Calculated properties

r2SCAN gives 2H-MoS2 (space group P63/mmc) a calculated max. energy gap near E_F of 0.997 eV and a calculated HOMO-LUMO energy gap ΔE_HL of 0.997 eV.

PBEsol gives Hf at the Zr position in ZnNi₄Zr (space group F4̄3m) (1/4 substitution) an electronic density of states near the Fermi level (within about 0.4 eV) of 0.689 states/eV per atom.

SevenNet-l3i5 (machine-learned potential) predicts that a neutral Bi vacancy in BiSeI (space group Pnma) (24-atom cell, from the pure elements) (remark: doubtful: it includes the strain energy of another functional's geometry) has a formation energy E_f of 1.9 eV.

LDA predicts that InAlGa2O6 (space group R3) has an electron band mass of 0.24 m0.

r2SCAN predicts that the (010) face of Al₂GaP₂As (space group Imm2) (t_film = 17.8 Å) (remark: doubtful: it includes the strain energy of another functional's geometry) has a surface energy of 1.1 J/m2.

PBEsol+U gives the (101) surface of NiO (space group P42/mmc) (9.7 Å film) an ionization potential of 6.1 eV. Experimentally, NiO (phase not stated) has an ionisation energy of 5.4 eV (approximate, p-type).

optB88-vdW predicts that a two-dimensional (2D) nanosheet of 2H-WTe₂ (layer count 3) has an ionization potential of 4.7 eV.

HSE06@PBE predicts that Ge5STe4 (space group Cm) has a calculated band gap E_g of 0.7 eV.

PBE0@PBE gives Ca₂PbF₆ (space group P3̄m1) a calculated band gap E_g of 6.8 eV.

r2SCAN+D3(BJ) gives a substitutional Bi atom in trigonal Se (Bi doping level: 3.7%) a unit-cell edge length a of 4.311 Å, a c of 5.089 Å, a mean dopant–neighbour distance over the 2 closest atoms of 2.740 Å and a change in cell volume per atom of 0.567 %.

PBEsol predicts that ordered Zr₀.₇₅Ti₀.₂₅O₂ (space group I4̄2m) has a highest Γ-point phonon frequency of the simulation cell of 728.2 1/cm.

PBE gives AlYO₃ (space group R3̄c) a unit-cell edge length a of 5.311 Å, a c of 12.77 Å, a volumetric mass density of 5.236 g cm⁻³, an avg. NN distance r_NN of 1.978 Å and a smallest interatomic separation of 1.911 Å. In experiments on AlYO3 (perovskite, Pnma), the density is 5.35 g/cm³ (from unit-cell volume).

SevenNet-0 (machine-learned potential) gives the (110) face of Nb (t_film = 7.0 Å) a surface energy of 2.5 J/m2. In the lab, Nb (Im-3m) shows a mean surface energy of 2.1 J/m² (high temperature, printed temperature unit doubtful).

LDA predicts that the (101) face of TlSe-type InTe (t_film = 8.3 Å) has an electron affinity of 4.1 eV.

PET-OMat-S (machine-learned potential) predicts that Hf4Zr2TiIrSi8 (space group Pm) has a polycrystalline transverse sound velocity of 3.012 km/s and an elastic Debye temperature θ_D of 391.6 K.

optB88-vdW predicts that a two-dimensional (2D) nanosheet of ordered WS₀.₅Se₁.₅ (space group C2/m) (1-layer-thick film) has a calculated band gap E_g of 1.6 eV.